Computed values

Q: What does PBE+D3(BJ) give for SnSiGe$_8$C$_2$ (Cm)?
A: The density of states within about 0.4 eV of the Fermi level is 0.098 states/eV per atom.

Task: estimate the GGA-PBEsol result for NbZr$_2$HfS$_8$ (Pmm2) (remark: doubtful).
Answer: density of states within about 0.4 eV of the Fermi level 0.329 states/eV per atom

Task: estimate the GGA-PBEsol result for Ga$_2$NSb (Pm).
Answer: density of states within about 0.4 eV of the Fermi level 0.244 states/eV per atom

Q: What does GGA-PBEsol give for Co$_6$ZrGe$_3$Si$_3$ (P-6m2) (biaxially strained by +1% in the (0001) plane) (remark: doubtful: the average over energy may be far from the value at the Fermi level itself, and can even change the other way)?
A: The density of states within about 0.4 eV of the Fermi level is 0.685 states/eV per atom.